crystal  symmetry  method  result
AgNi2GaF8  Cmmm  PBEsol+DMFT  largest lasting magnetic moment of any d shell in the paramagnetic regime 1.944 μB; maximum instantaneous local moment of a d shell 1.958 μB
In5AlAs3Sb3  Amm2  DFT (PBEsol)  formation energy per atom 0.00 eV atom⁻¹